{"formula": "trigonal IMnNiP", "sg": "P3m1", "xc": "PET-OMat-S (machine-learned potential)", "lowest optical phonon at the zone centre (negative if imaginary) [cm⁻¹]": 34.77}